{"formula": "an NbOI2-type monolayer of NbOCl2", "case": "at -2% strain along the metal-oxygen chain axis with the other axis held, relaxed from a polar start", "xc": "PBEsol", "remark": "not checked against measurements; it has no polar well", "lattice vector length along the metal-oxygen chain axis [angstrom]": 3.791, "unit-cell length along the halogen-bridged direction [angstrom]": 6.650, "thickness t between the top and bottom planes of atoms [angstrom]": 3.87, "M–M bond alternation across the halogen bridges, long minus short [angstrom]": 0.804, "2D stress along the metal–oxygen chain axis (tensile positive) [N/m]": -2.60, "2D stress along the halogen-bridging direction, tension positive [N/m]": -0.07}